Simulation summary

Q: What does r²SCAN give for Sc2YAlO6 (space group R-3)?
A: The C33 is 243.6 GPa, the C44 is 62.06 GPa, the Poisson's ratio νH in the Hill approximation is 0.271, the vL (polycrystal) is 8.060 km s⁻¹, the polycrystalline transverse sound velocity is 4.518 km s⁻¹ and the θD from the mean sound velocity is 657.8 K.